Simulation summary

At the r2SCAN+rVV10 level, a C atom (in C2H5; bonded to 2 H and C, and to 3 Ru of the surface) of the adsorbed product of the step ZnEt2 → ZnEt* + Et* on bare Ru(0001) (coverage 0.99 per nm²) (remark: the product may have lower forms) shows a bond length C-H of 1.15 Å, a bond length C-C of 1.54 Å, a shortest bond length C-Ru (to the surface) of 2.17 Å, a longest bond length C-Ru (to the surface) of 2.36 Å and a height above the adsorbate-free surface's top heavy atom of 1.7 Å.

At the r2SCAN+rVV10 level, a C atom (in a molecule with no bond to the surface; bonded to H and 2 C; one of 5 alike) of intact adsorbed aniline on amorphous SiO2 surface at a coverage of 4.1 OH per nm² (at a coverage of 0.69/nm²) (remark: one small patch, and a learned potential made the glass; the surface is metastable, as it has a lower form) shows a bond length C-H of 1.08 Å, a bond length C-C of 1.39 Å and a height above the adsorbate-free surface's top heavy atom of -0.6 Å.

At the r2SCAN+rVV10 level, a C atom (in C2H6AlO; bonded to 3 H and C) of the adsorbed product of the step O-AlEt2* + H2O → O-AlEt(OH)* + C2H6 (earlier: AlEt3 monomer binds at O-H and loses Et as C2H6) on hydroxylated α-Al2O3(0001) surface with 15.3 bridging OH groups per nm² (at a coverage of 0.73/nm²) (remark: the product may have lower forms) shows a bond length C-H of 1.09 Å, a bond length C-C of 1.54 Å and a height above the adsorbate-free surface's top heavy atom of 3.2 Å.

At the r2SCAN+rVV10 level, a C atom (in C6H14NSi; bonded to H, N and 2 C; one of 2 alike) of reacted SiH3(NiPr2) (split into C6H14NSi (on Ir) and 3 × H (on Ir)) on clean Ir(111) (at a coverage of 0.98/nm²) (remark: other products may be lower) shows a bond length C-H of 1.09 Å, a bond length C-N of 1.48 Å, a bond length C-C of 1.53 Å and a height above the adsorbate-free surface's top heavy atom of 4.4 Å.

According to r2SCAN+rVV10, a C atom (in C5H7O; bonded to H and 2 C) of reacted acetylacetone (enol) (split into C5H7O (on Ta) and OH (on Ta)) on distorted form of the adsorbate-free c-TaN(100) surface (at a coverage of 0.65/nm²) (remark: the thin slab distorts; the surface is metastable, as it has a lower form; other products may be lower) has a bond length C-H of 1.09 Å, a bond length C-C of 1.40 Å and a height above the adsorbate-free surface's top heavy atom of 2.6 Å.

According to r2SCAN+rVV10, a C atom (in C5H5Mg; bonded to H, 2 C and Mg; one of 5 alike) of reacted MgCp2 (split into C5H5Mg (on Co) and C5H5 (on Co)) on bare Co(0001) (coverage 1.19 per nm²) (remark: other products may be lower) has a bond length C-H of 1.08 Å, a bond length C-C of 1.42 Å, a bond length C-Mg of 2.34 Å and a height above the adsorbate-free surface's top heavy atom of 4.3 Å.

At the r2SCAN+rVV10 level, a C atom (in CH2F; bonded to 2 H and F, and to Si of the surface) of reacted CH2F2 (split into CH2F (on Si) and F (on Si)) on bare NiSi(010), in the setting Pnma, whose b is the shortest axis (coverage 0.89 per nm²) (remark: the thin slab distorts; the surface is metastable, as it has a lower form; other products may be lower) shows a bond length C-H of 1.09 Å, a bond length C-F of 1.41 Å, a bond length C-Si (to the surface) of 1.91 Å and a height above the adsorbate-free surface's top heavy atom of 2.0 Å.

At the r2SCAN+rVV10 level, a C atom (bonded to 3 H and Si; one of 4 alike) of intact adsorbed SiMe3(NHSiMe3) on clean Mo(110) (at a coverage of 0.89/nm²) shows a bond length C-H of 1.09 Å, a bond length C-Si of 1.87 Å and a height above the adsorbate-free surface's top heavy atom of 4.8 Å.